hydroxylated anatase TiO₂(001), OH_t density = 4.7 nm⁻² (t = terminal), reaction O-H* + O-Ti(OMe)3* → (O)2Ti(OMe)2* + MeOH (later ligand exchange; following O-H* + Ti(OMe)4 → O-Ti(OMe)3* + MeOH; the grafted Ti is bonded to one O and one OH of the surface), lateral cell area of 1.28 nm² by ωB97M-V//r2SCAN+rVV10 (remark: not checked against measurements; may be largely strain; other bonds change too) -> net reaction energy to the desorbed, separated products 1.14 eV, energy of desorption of the gaseous product 0.40 eV
RuO₄* dissociation to RuO₃* + O* on CO/Ru(0001) with 5.9 CO species/nm², lateral cell area: 1.02 nm² by harmonic transition-state theory on rev-vdW-DF2 (remark: this method missed its lab check on clean surfaces' barriers; may be too fast, as any rise to the separated fragments isn't counted) -> base-10 logarithm of the reaction probability per incident gas molecule at 300 °C, if not blocked by the layer 0.0
MgZnO₂ in Pmc2₁, No. 26, silver substitutional on magnesium, atomically ordered alloy by HSE06 hybrid DFT (remark: less sure for a partly filled d or f shell; the host's gap may be too narrow) -> (0/+) CTL above the VBM 0.78 eV, (0/+) CTL below the CBM 3.08 eV, (-/0) CTL above the VBM 1.73 eV, (-/0) CTL below the CBM 2.14 eV
AlN, gold interstitial defect, q = +1, defect density 1×10²⁰ cm⁻³, without phonon-carrier scattering, orientational average by PBEsol (partly with r2SCAN force constants) + T-matrix and Boltzmann transport (remark: the same calculation in r2SCAN missed its lab check on dopants that give free carriers; the defect's scattering is probably a little low; rough, as an atom is too loosely held to be harmonic) -> κ_L at 200 K 85.4 W/m·K, κ_L at 400 K 66.2 W/m·K, κ_L at 600 K 52.9 W/m·K
bare rutile SnO2(110), ordered monolayer of the carboxylic acid C12H25NO2 (R-COOH → RCOO* + H*, R = 11-aminoundecyl, H* on a surface anion) by optB88-vdW on rev-vdW-DF2 geometries (remark: not checked against measurements; sensitive to the slab's thickness; a small difference, which magnifies errors; at one density or more, not every molecule is bonded to the surface; at one density or more, protons moved, so the layer isn't quite the equation's product) -> ΔE per added molecule (3.11 → 4.66 molecules/nm², ΔE < 0 favorable) -2.4 eV
bond scission SiH₃Cl* → SiH₂Cl* + H* on Ru/Si-terminated CsCl-structure RuSi(110) bearing 2.1 coadsorbed trimethylenemethane per nm², 0.97 nm² cell, tmm: trimethylenemethane by harmonic transition-state theory on rev-vdW-DF2 (remark: this method missed its lab check on clean surfaces' barriers; it may split as it lands) -> log10(k_f/s⁻¹) at 200 °C 10.5, log10(k_f/s⁻¹) at 300 °C 11.0, log10(k_f/s⁻¹) at 400 °C 11.4
hydroxylated m-HfO₂(-111) (2.3 terminal OH nm⁻², 2.3 bridging OH nm⁻²), reaction OH* + EtOH → OEt* + H2O (surface group's replacement), lateral cell size 1.31 nm² by r2SCAN+rVV10 -> highest occupied orbital energy E_HOMO of the unreacted slab (vacuum level at zero) -7.02 eV, slab LUMO energy relative to vacuum before the reaction step -2.18 eV, top of the slab's occupied states referenced to vacuum after the step once any gaseous product has left -6.26 eV, position of the reacted slab's lowest empty electronic state relative to E_vac after release of any product gas -1.89 eV
oxygen vacancy in low-density amorphous InGaZnO₄ (4.75 g/cm³), sample average by r2SCAN + transition-state theory (remark: a learned potential made the glass; not checked against measurements) -> log10 of the defect diffusion coefficient in cm²/s at 100 °C, with the Fermi level at the CBM and trapping at charge 0 -21.9
α-PbO2-type TiO2 with 1 In for Ti and 1 P for Ti in 16 formula units, lowest arrangement found, stress-free, space group P1 by HSE06 on r2SCAN+rVV10 geometries (remark: not checked against measurements; the α-PbO2-type cell's phonons weren't tested) -> calculated band gap E_g 4.25 eV
reaction Ir(MeCp)(chd)* + O* → Ir(chd)* + cyclo[C(CH3)(O)CHCHCHCH]* on Ir(111) precovered with 5.0 O per nm², 1.61 nm² cell, chd: 1,3-cyclohexadiene by harmonic transition-state theory on optB88-vdW//rev-vdW-DF2 (remark: the same calculation in rev-vdW-DF2 missed its lab check on clean surfaces' barriers; the path may rise further; only an estimate, as no saddle converged; may be too fast, as any rise to the separated fragments isn't counted) -> log10 of the forward rate coefficient in s⁻¹ per surface site at 200 °C, for unit coverages of the reactants -5.2, log10 of the forward rate coefficient in s⁻¹ per surface site at 300 °C, for unit coverages of the reactants -1.8, log10 of the forward rate coefficient in s⁻¹ per surface site at 400 °C, for unit coverages of the reactants 0.6
GaP, sulfur-vacancy pair (S(P)–Vac(Ga)), most favourable atomic arrangement for each defect charge by r2SCAN meta-GGA (remark: the spin is unsure; not checked against measurements) -> P_min (q = 0), lowest principal value of the elastic dipole tensor P_ij (P > 0 for expansion) -7.0 eV, middle principal value of the elastic dipole tensor P_ij at q = 0 (positive = expands the crystal) -7.0 eV, largest principal value of the elastic dipole tensor in charge state 0 (positive for lattice expansion) 0.8 eV
amorphous indium gallium zinc oxide with an atomic ratio of In:Ga:Zn = 1:3:6, O atom (neighbours Zn at 1.90 Å (which has 4 O), Zn at 1.92 Å (4 O), Zn at 1.96 Å (4 O), Zn at 2.34 Å (4 O); 2.35 Å from the defect) at an O vacancy (charge 0; the missing O was bonded to 1 Ga and 3 Zn; nearest metals Zn at 1.5 Å, Ga at 1.6 Å, Zn at 2.0 Å, Zn at 2.7 Å and Zn at 3.5 Å), broadened by 1 eV, energy scale aligned to the experimental peak of ZnO by r2SCAN with a full core hole (remark: not checked against measurements; a learned potential made the glass) -> X-ray absorption cross-section σ at O K-edge peak 1 of 3 1.08 Mb, O K-edge XAS peak cross-section (peak 2 of 3) 0.74 Mb, O K-edge XAS peak height (absolute cross section, 3rd of 3 peaks) 0.50 Mb
amorphous In-Zn oxide (In:Zn = 2:1), O atom (of a hydroxyl; neighbours In at 2.25 Å (which has 5 O), In at 2.29 Å (6 O), In at 2.32 Å (6 O); H at 0.971 Å; 0.97 Å from the defect) at interstitial H (charge +1; as a hydroxyl; nearest metals Zn at 2.4 Å, In at 2.6 Å, Zn at 2.8 Å, In at 2.9 Å and In at 2.9 Å) by r2SCAN meta-GGA (remark: not checked against measurements; a learned potential made the glass; without the cell's charged background, about 0.2 eV higher per unit of positive charge; with the core hole its sign may differ) -> initial-state O 1s core-level binding energy shift relative to the O average in the defect-free film 0.77 eV, initial-state O 1s core-level binding energy shift relative to the same atom in the defect-free structure 1.60 eV
GeSe₂ in non-crystalline form, one CO molecule by PBE0-D3(BJ) on r2SCAN+rVV10 geometries (remark: not checked against measurements; a learned potential made the glass; in some cells a lower path may be missing, or one of the path's saddles is unconfirmed, so the barrier may be too low, or what the saddle joins is unconfirmed, or the top is approximate, as no saddle converged) -> energy barrier for permeation from the gas phase to the highest saddle point on the most favourable path through the glass, median across 5 simulation cells 0.49 eV
clean Au(111), ordered monolayer of the carboxylic acid C7HF5O2 (R-COOH → RCOO* + ½ H2, R = pentafluorophenyl), 2-molecule cell, 3.92 molecules/nm² by rev-vdW-DF2 (remark: without the herringbone reconstruction) -> average number of bonds anchoring the adsorbate to the surface 2 per molecule, mean bonding distance between oxygen in the molecule and gold in the surface 2.24 Å
polar Pca2₁ HfO₂ with cation-site fractions of 6.25% La and 3.12% W, zero external stress, one Hf₂₉La₂WO₆₄ SQS supercell, one domain, index 1 for the long axis and 3 for the polar axis, pointing along P relative to fluorite by r2SCAN+rVV10 -> clamped-ion piezoelectric stress constant e33 0.62 C/m², internal-strain term of e33 -2.23 C/m², clamped-ion C33 442 GPa
clean (001)-oriented monoclinic ZrO₂ surface, O atom (in C2H5O; bonded to C, and to Zr of the surface; accepting an H bond from O) of reacted EtOH (split into C2H5O (on Zr) and H (on O)), adsorbed at an areal density of 0.93/nm² by r2SCAN ΔSCF on r2SCAN+rVV10 geometries (remark: not checked against measurements; the surface is metastable, as it has a lower form; other products may be lower) -> ΔE_B O 1s relative to gas-phase EtOH O bonded to H and C -2.19 eV, initial-state part of the O 1s shift (relative to O bonded to H and C in gaseous EtOH) 0.61 eV, final-state (screening) part of the O 1s shift (relative to O bonded to H and C in gaseous EtOH) -2.80 eV
reaction Sc(N(CH3)2)3* + H* → Sc(N(CH3)2)2* + HN(CH3)2* on Al/Sc-terminated Al3Sc(111) precovered with 10.3 H per nm², lateral cell area: 2.03 nm² by r2SCAN+rVV10//rev-vdW-DF2 (remark: the same calculation in rev-vdW-DF2 missed its lab check on clean surfaces' barriers; the surface itself rearranges; the barrier may be too low, as DFT didn't follow the whole path; DFT didn't follow the whole path) -> reaction barrier referenced to the separately adsorbed reactants 0.91 eV
wurtzite BeO in P63mc, W on Be's site by HSE06 hybrid DFT -> W–O nearest-neighbour bond length for charge +4 1.78 Å, displacement of W from the lattice site in charge state +4 0.24 Å, W–O nearest-neighbour bond length for charge +3 1.77 Å, displacement of W from the lattice site in charge state +3 0.29 Å, W–O nearest-neighbour bond length for charge +2 1.88 Å, displacement of W from the lattice site in charge state +2 0.27 Å
polar Pca2₁ HfO₂ containing Sc on 6.25% of cation sites together with compensating O-site vacancies on 1.56% of O sites, biaxially strained (0%) (111) film, single Hf₃₀Sc₂O₆₃ SQS, coherent polarization reversal, O-crossing path through Pbcm (cation planes traversed) by DFT (PBEsol) (remark: not checked against measurements) -> barrier height for polarization switching 167.6 meV per formula unit, energy of the switched state relative to the initial state, with the dopant sites unchanged 1.7 meV per formula unit, spontaneous polarisation along c, taken as half the switched charge 67.2 μC cm⁻²
GaN, fluorine-sulfur pair (F(N)–S(N)), spin state with total moment 0 μB for defect charge +3 and 1 μB for defect charge +2, metastable form of the defect at charge +3 by r2SCAN meta-GGA (remark: one charge is never the lowest (negative U); the pair isn't bound at some charges; one vibration describes it poorly; from an extrapolated curve; such barriers missed their lab check, and real ones can be far lower) -> classical activation energy for electron capture at charge +3, from the CC diagram 0.04 eV, E_b (Marcus), electron capture, q = +3 0.04 eV, ΔE_b for h⁺ capture (Marcus), initial charge state +2 0.00 eV
one carbon atom introduced into the amorphous Ru₇₀Ta₃₀ structure, mean across simulation boxes, uncorrected for zero-point motion by RPBE on rescaled r2SCAN geometries (remark: not checked against measurements; a learned potential made the glass) -> per-atom solution energy at the ground-state site, relative to diamond -0.18 eV
alpha-Al₂O₃ in R-3c, No. 167, chlorine-zirconium pair (Cl(O)–Zr(Al)), charge +1, spin 1/2, about C1 symmetry, nucleus: Zr with 5 O at 2.01 to 2.27 Å and 1 Cl at 2.39 Å, part of the defect and with the most spin by PBEsol on HSE06 geometries (remark: hardly checked against measurements for such a metal; much of the isotropic part may be the PAW potential's error; the isotropic part is numerically unsure by about 3 MHz; the orbital term is left out, and may be large; the isotropic part lacks core polarization) -> isotropic component of the ⁹¹Zr hyperfine tensor 90.4 MHz
scandium- and vanadium-codoped HfO₂, space group Pbcn (No. 60), cation-site fractions 9.38% Sc and 9.38% V, relaxed lattice parameters and positions (zero stress), one Hf₂₆Sc₃V₃O₆₄ SQS, no configurational averaging by DFT-LDA (remark: not checked against measurements) -> shortest edge length of the pseudo-cubic unit cell 4.837 Å, pseudocubic lattice parameter b_pc, with a_pc ≤ b_pc ≤ c_pc 5.100 Å, longest pseudocubic lattice parameter 5.612 Å